crystal & case & theory & remark & Arrhenius activation energy of molecular desorption at 250 °C [eV] & log10 of the prefactor of molecular desorption in s⁻¹ at 250 °C & log10 of the molecular desorption rate constant in s⁻¹ at 150 °C & log10 of the molecular desorption rate constant in s⁻¹ at 250 °C & log10 of the molecular desorption rate constant in s⁻¹ at 350 °C \\
\hline
hydroxylated monoclinic ZrO$_{2}$($\bar{1}$11) with 4.5 bridging OH nm⁻² & tetrakis(dimethylamido)hafnium adsorbed on a full inhibitor layer of aniline (bound by aniline + OH* → C6H6N* + H2O; 2.3 per nm²), cell footprint 1.33 nm² & transition-state theory on r²SCAN+rVV10 & not checked against measurements; it binds more strongly between the inhibitors; rates may be too high at low temperature; with estimated vibrations & 0.87 & 19.1 & 8.7 & 10.7 & 12.0 \\